Calculated properties

Within r²SCAN, Fe₆Co₂Sn [R3̄] is found to have a volume of 12.5 Å³/atom.